Simulation summary

Within r2SCAN, an ordered alloy with selenium at a site fraction x = 1/16 on the silicon sublattice of Si (Fd-3m) (neutral Si15Se cell of symmetry F-43m, in tension along [111], other stresses relaxed) (remark: the structure may change to another form before the highest stress) is found to have a volume change at 4.4% tensile strain of 1.7 %, a volume change at 4.7% tensile strain of 1.9 %, a volume change at 5% tensile strain of 2.1 %, a volume change at 7.5% tensile strain of 3.8 %, a volume change at 10% tensile strain of 5.6 % and a volume change at 12.5% tensile strain of 7.4 %.
As1 Ga1 (F-43m) (in tension along [210], other stresses relaxed) was studied in r2SCAN, where its volume change at 1% tensile strain equals 0.5 %, its volume change at 2.5% tensile strain equals 1.2 %, its volume change at 5% tensile strain equals 2.5 %, its volume change at 7.5% tensile strain equals 3.8 %, its volume change at 10% tensile strain equals 5.1 % and its volume change at 12.5% tensile strain equals 6.3 %.
Within r2SCAN, Ta (Im-3m) (in biaxial tension in (110), equal strains in the plane, free along its normal) (remark: past the first instability in r2SCAN) is found to have a relative volume change at 8% biaxial strain of 6.0 %, a relative volume change at 10% biaxial strain of 7.5 %, a relative volume change at 12% biaxial strain of 8.6 % and a relative volume change at 14% biaxial strain of 9.1 %.
Within r2SCAN, Al (Fm-3m) (in compression along [111], other stresses relaxed) is found to have a (V − V$_0$)/V$_0$ at 0.8% strain in compression of -0.3 %, a (V − V$_0$)/V$_0$ at 2% strain in compression of -0.8 %, a (V − V$_0$)/V$_0$ at 4% strain in compression of -1.5 %, a (V − V$_0$)/V$_0$ at 6% strain in compression of -1.9 %, a (V − V$_0$)/V$_0$ at 8% strain in compression of -2.3 % and a (V − V$_0$)/V$_0$ at 10% strain in compression of -2.2 %.
Within r2SCAN, Cu (Fm-3m) (in tension along [111], other stresses relaxed) is found to have a volume change at 1% tensile strain of 0.5 %, a volume change at 2.5% tensile strain of 1.3 %, a volume change at 5% tensile strain of 2.7 %, a volume change at 7.5% tensile strain of 4.3 % and a volume change at 10% tensile strain of 6.0 %.
Within r2SCAN, Nb (Im-3m) (in shear on (112) along [-1-11], other stresses relaxed) is found to have a relative volume change at 1.4% shear strain of 0.0 %.
WSi2 (I4/mmm) (C11b structure, in biaxial tension in (100), equal strains in the plane, free along its normal) was studied in r2SCAN, where its relative volume change at 0.8% biaxial strain equals 1.2 %, its relative volume change at 2% biaxial strain equals 3.1 %, its relative volume change at 4% biaxial strain equals 6.3 %, its relative volume change at 6% biaxial strain equals 9.4 % and its relative volume change at 8% biaxial strain equals 12.4 %.
Ga1 N1 (P6$_3$mc) (wurtzite structure, in biaxial tension in (10-10), equal strains in the plane, free along its normal) was studied in r2SCAN, where its relative volume change at 0.8% biaxial strain equals 1.1 %, its relative volume change at 2% biaxial strain equals 2.8 %, its relative volume change at 4% biaxial strain equals 5.7 %, its relative volume change at 6% biaxial strain equals 8.7 %, its relative volume change at 8% biaxial strain equals 11.9 % and its relative volume change at 10% biaxial strain equals 15.0 %.
Within r2SCAN+rVV10, Mo1 S2 (P6$_3$/mmc) (2H polytype, in tension along [2-1-10], other stresses relaxed) (remark: the structure may change to another form before the highest stress) is found to have a volume change at 15.3% tensile strain of 6.0 %, a volume change at 15.6% tensile strain of 4.9 %, a volume change at 15.9% tensile strain of 4.4 %, a volume change at 16.2% tensile strain of 4.8 %, a volume change at 16.9% tensile strain of 5.1 % and a volume change at 17.5% tensile strain of 4.6 %.
CoSi2 (Fm-3m) (fluorite-type structure, under a constant hydrostatic pressure of 8 GPa, in tension along [100], other stresses relaxed, stress and strain counted from the hydrostatic state) was studied in r2SCAN (remark: run without spin, though a magnetic state lies lower at the highest stress; past the first instability in r2SCAN), where its volume change at 45% tensile strain equals 18.0 %, its volume change at 47.5% tensile strain equals 19.4 %, its volume change at 50% tensile strain equals 20.9 %, its volume change at 52.5% tensile strain equals 22.4 %, its volume change at 55% tensile strain equals 23.9 % and its volume change at 57.5% tensile strain equals 25.4 %.
Within r2SCAN+rVV10, C (P6$_3$/mmc) (graphitic structure, in tension along [0001], other stresses relaxed) is found to have a volume change at 15% tensile strain of 15.1 %, a volume change at 17.5% tensile strain of 17.6 %, a volume change at 20% tensile strain of 20.1 % and a volume change at 22.5% tensile strain of 22.6 %.
Within r2SCAN, Mo (Im-3m) (in uniaxial strain normal to (111), lateral lattice held) (remark: past the first instability in r2SCAN) is found to have a volume change at 33% tensile strain of 33.0 %, a volume change at 36% tensile strain of 36.0 %, a volume change at 39% tensile strain of 39.0 %, a volume change at 42% tensile strain of 42.0 %, a volume change at 45% tensile strain of 45.0 % and a volume change at 48% tensile strain of 48.0 %.
Within r2SCAN, Al1 N1 (P6$_3$mc) (wurtzite structure, in biaxial tension in (0001), equal strains in the plane, free along its normal) is found to have a relative volume change at 7.5% biaxial strain of 8.1 %, a relative volume change at 7.8% biaxial strain of 7.4 % and a relative volume change at 8% biaxial strain of -4.8 %.